Simulation summary

With PET-OMAD-S (machine-learned potential), we obtain for Al3 As1 P2 (P3m1) (remark: without LO-TO splitting) an ω_max(Γ) of 429 cm^-1.

Calculations on O6 Sc2 Si1 Zn1 (I4/m) with LDA (remark: without LO-TO splitting) yield an ω_max(Γ) of 921 cm^-1.

Calculations on CdZnS2 (P-4m2) (on the lattice of CdZnSe2) with PET-OMAD-S (machine-learned potential) (remark: without LO-TO splitting) yield an ω_max(Γ) of 253 cm^-1.

Calculations on N5 Sc4 Y1 (I4/mmm) with PET-OMAD-S (machine-learned potential) (remark: without LO-TO splitting) yield an ω_max(Γ) of 648 cm^-1.